Computed values

Formula; Space group; Case; Method; Remark; Result; lab value
In2AlBP4; Amm2; -; GGA-PBEsol; -; "onset of the high-absorption region (α ≥ 10/μm) 1.945 eV; power reflection coefficient at 589 nm 36.04 %; n at 589 nm 3.900; 589 nm extinction coefficient 0.617; n at 193 nm 1.224; 193 nm extinction coefficient 2.599"; -
ordered Cd0.75Hg0.25S; R3m; +3% biaxial strain in the (11-20) plane; HSE06 hybrid DFT; -; "onset of the high-absorption region (α ≥ 10/μm) 2.887 eV; power reflection coefficient at 589 nm 19.63 %; n at 589 nm 2.541; 589 nm extinction coefficient 0.328; n at 193 nm 2.701; 193 nm extinction coefficient 1.265"; -
HgTe; P3221; -; WC; -; "onset of the high-absorption region (α ≥ 10/μm) 1.664 eV; power reflection coefficient at 589 nm 53.21 %; n at 589 nm 5.082; 589 nm extinction coefficient 2.540; n at 193 nm 1.041; 193 nm extinction coefficient 1.512"; HgTe (F-43m): refractive index 3.7
NaK3ZrSe2S2; Cmm2; -; r2SCAN0+SOC; -; "onset of the high-absorption region (α ≥ 10/μm) 4.877 eV; power reflection coefficient at 589 nm 5.666 %; n at 589 nm 1.625; 589 nm extinction coefficient 0.000; n at 193 nm 1.584; 193 nm extinction coefficient 0.824"; -
SiC2N4; Pn-3m; +1.2% biaxial strain in the (111) plane; r2SCAN+rVV10; -; "onset of the high-absorption region (α ≥ 10/μm) 4.902 eV; power reflection coefficient at 589 nm 6.739 %; n at 589 nm 1.701; 589 nm extinction coefficient 0.000; n at 193 nm 1.703; 193 nm extinction coefficient 1.245"; -
SrCrO4; Pnma; on the lattice of BaCrO4; r2SCANh; -; "onset of the high-absorption region (α ≥ 10/μm) 3.698 eV; power reflection coefficient at 589 nm 13.35 %; n at 589 nm 2.151; 589 nm extinction coefficient 0.000; n at 193 nm 1.798; 193 nm extinction coefficient 0.966"; unstrained SrCrO4 (P21/c): refractive index 2.01
MgHgGe2P4; I-4; +2.4% uniaxial strain along [001]; r2SCAN meta-GGA; -; "onset of the high-absorption region (α ≥ 10/μm) 2.077 eV; power reflection coefficient at 589 nm 41.12 %; n at 589 nm 4.508; 589 nm extinction coefficient 0.536; n at 193 nm 1.589; 193 nm extinction coefficient 2.326"; -
Sr2Y2O5; P4/mmm; -; r2SCAN meta-GGA; -; "onset of the high-absorption region (α ≥ 10/μm) 4.658 eV; power reflection coefficient at 589 nm 11.17 %; n at 589 nm 2.004; 589 nm extinction coefficient 0.000; n at 193 nm 2.130; 193 nm extinction coefficient 1.149"; -
SnGe2SiS8; P-4; -; PBE0-1/3; -; "onset of the high-absorption region (α ≥ 10/μm) 5.068 eV; power reflection coefficient at 589 nm 16.02 %; n at 589 nm 2.334; 589 nm extinction coefficient 0.000; n at 193 nm 3.013; 193 nm extinction coefficient 0.787"; -
chalcopyrite CuAlS2; I-42d; -1% biaxial strain in the (110) plane; GGA-PBEsol; -; "onset of the high-absorption region (α ≥ 10/μm) 2.989 eV; power reflection coefficient at 589 nm 25.02 %; n at 589 nm 2.999; 589 nm extinction coefficient 0.089; n at 193 nm 3.074; 193 nm extinction coefficient 1.637"; unstrained CuAlS2 (chalcopyrite, I-42d): refractive index 2.4
KSbN2; Fd-3m; -; r2SCAN0; -; "onset of the high-absorption region (α ≥ 10/μm) 3.798 eV; power reflection coefficient at 589 nm 11.25 %; n at 589 nm 2.010; 589 nm extinction coefficient 0.000; n at 193 nm 1.914; 193 nm extinction coefficient 0.403"; -
La2PbI2; R-3m; -1% biaxial strain in the (001) plane; DFT-LDA; -; "onset of the high-absorption region (α ≥ 10/μm) 0.513 eV; power reflection coefficient at 589 nm 28.15 %; n at 589 nm 2.504; 589 nm extinction coefficient 1.289; n at 193 nm 1.139; 193 nm extinction coefficient 1.857"; -
CuBSSe; Cc; +1.6% biaxial strain in the (100) plane; HSE06 hybrid DFT; -; "onset of the high-absorption region (α ≥ 10/μm) 3.841 eV; power reflection coefficient at 589 nm 21.75 %; n at 589 nm 2.748; 589 nm extinction coefficient 0.000; n at 193 nm 2.301; 193 nm extinction coefficient 1.739"; -
Mg3BN3; P4/mmm; -2% biaxial strain in the (001) plane; TASK; -; "onset of the high-absorption region (α ≥ 10/μm) 4.534 eV; power reflection coefficient at 589 nm 12.12 %; n at 589 nm 2.060; 589 nm extinction coefficient 0.114; n at 193 nm 2.161; 193 nm extinction coefficient 0.330"; -
Mg4HfSiO8; P3m1; -; GGA-PBEsol; -; "onset of the high-absorption region (α ≥ 10/μm) 5.651 eV; power reflection coefficient at 589 nm 8.934 %; n at 589 nm 1.853; 589 nm extinction coefficient 0.000; n at 193 nm 2.512; 193 nm extinction coefficient 0.493"; -
YSiO; R-3m; -; mBJ; -; "onset of the high-absorption region (α ≥ 10/μm) 2.292 eV; power reflection coefficient at 589 nm 31.53 %; n at 589 nm 3.551; 589 nm extinction coefficient 0.177; n at 193 nm 1.732; 193 nm extinction coefficient 1.511"; -
In2AlBN4; Amm2; -; GGA-PBEsol; -; "onset of the high-absorption region (α ≥ 10/μm) 2.246 eV; power reflection coefficient at 589 nm 25.12 %; n at 589 nm 2.957; 589 nm extinction coefficient 0.374; n at 193 nm 2.320; 193 nm extinction coefficient 1.262"; -
MgAl2O4 spinel; Fd-3m; -1.5% uniaxial strain along [111]; r2SCAN-L; doubtful: the k-mesh, or the interpolation on it, may be too coarse; onset of the high-absorption region (α ≥ 10/μm) 6.471 eV; -
ordered Hf0.25Zr0.75O2; I-42m; +0.75% biaxial strain in the (100) plane; GGA-PBEsol; -; "onset of the high-absorption region (α ≥ 10/μm) 4.484 eV; power reflection coefficient at 589 nm 17.56 %; n at 589 nm 2.442; 589 nm extinction coefficient 0.000; n at 193 nm 2.722; 193 nm extinction coefficient 1.060"; -
Ca2Li2STeF2; P4mm; -; HSE06 hybrid DFT; -; "onset of the high-absorption region (α ≥ 10/μm) 4.423 eV; power reflection coefficient at 589 nm 13.66 %; n at 589 nm 2.172; 589 nm extinction coefficient 0.000; n at 193 nm 2.026; 193 nm extinction coefficient 1.638"; -
ScAg2InS4; P2/m; on the lattice of ScAg2BiS4; PBE0; -; "onset of the high-absorption region (α ≥ 10/μm) 2.861 eV; power reflection coefficient at 589 nm 25.74 %; n at 589 nm 3.053; 589 nm extinction coefficient 0.139; n at 193 nm 1.899; 193 nm extinction coefficient 2.177"; -
Pb2HgO2Cl2; C2/m; -; TASK; -; "onset of the high-absorption region (α ≥ 10/μm) 4.362 eV; power reflection coefficient at 589 nm 12.68 %; n at 589 nm 2.106; 589 nm extinction coefficient 0.000; n at 193 nm 2.338; 193 nm extinction coefficient 1.060"; -
KP3O8; C2/m; -; DD-r2SCANH; -; "onset of the high-absorption region (α ≥ 10/μm) 10.70 eV; power reflection coefficient at 589 nm 4.080 %; n at 589 nm 1.506; 589 nm extinction coefficient 0.000; n at 193 nm 1.567; 193 nm extinction coefficient 0.000"; -
Tl4CdHgSi2Se8; P-42m; -; evGW0@r2SCAN; -; "onset of the high-absorption region (α ≥ 10/μm) 2.698 eV; power reflection coefficient at 589 nm 26.34 %; n at 589 nm 3.109; n at 193 nm 1.809; 193 nm extinction coefficient 2.077"; -
Ba2AgLiTe2F2; P-4m2; +6.75% shear strain between [001] and [100]; mBEEF; -; "onset of the high-absorption region (α ≥ 10/μm) 3.177 eV; power reflection coefficient at 589 nm 18.49 %; n at 589 nm 2.509; 589 nm extinction coefficient 0.000; n at 193 nm 1.375; 193 nm extinction coefficient 1.545"; -
HF; Fm-3m; at 1.5 GPa; rev-vdW-DF2; -; "onset of the high-absorption region (α ≥ 10/μm) 3.896 eV; power reflection coefficient at 589 nm 14.85 %; n at 589 nm 2.254; 589 nm extinction coefficient 0.000; n at 193 nm 2.709; 193 nm extinction coefficient 1.231"; -
GaAlSbAs; Pmm2; -; r2SCAN meta-GGA; -; "onset of the high-absorption region (α ≥ 10/μm) 1.984 eV; power reflection coefficient at 589 nm 37.26 %; n at 589 nm 4.030; 589 nm extinction coefficient 0.627; n at 193 nm 1.058; 193 nm extinction coefficient 2.530"; -
CsMg3ZnPAs2; Pmm2; -0.5% biaxial strain in the (010) plane; r2SCAN+rVV10; -; "onset of the high-absorption region (α ≥ 10/μm) 2.670 eV; power reflection coefficient at 589 nm 27.43 %; n at 589 nm 3.192; 589 nm extinction coefficient 0.136; n at 193 nm 1.174; 193 nm extinction coefficient 2.116"; -
AuNCO; Pm; -; MGGAC; -; "onset of the high-absorption region (α ≥ 10/μm) 2.284 eV; power reflection coefficient at 589 nm 22.87 %; n at 589 nm 2.782; 589 nm extinction coefficient 0.354; n at 193 nm 1.784; 193 nm extinction coefficient 1.629"; -
NaCdF3; R3c; +2% uniaxial strain along [11-20]; TASK; -; "onset of the high-absorption region (α ≥ 10/μm) 7.383 eV; power reflection coefficient at 589 nm 2.025 %; n at 589 nm 1.332; 589 nm extinction coefficient 0.000; n at 193 nm 1.452; 193 nm extinction coefficient 0.001"; -
Sb2STe2; P2/m; -; r2SCAN+rVV10; -; "onset of the high-absorption region (α ≥ 10/μm) 0.936 eV; power reflection coefficient at 589 nm 61.98 %; n at 589 nm 5.143; 589 nm extinction coefficient 4.047; n at 193 nm 0.990; 193 nm extinction coefficient 1.532"; -
Na2AlH5; P4/mmm; -; DFT-LDA; -; "onset of the high-absorption region (α ≥ 10/μm) 4.701 eV; power reflection coefficient at 589 nm 10.51 %; n at 589 nm 1.959; 589 nm extinction coefficient 0.002; n at 193 nm 2.389; 193 nm extinction coefficient 1.709"; -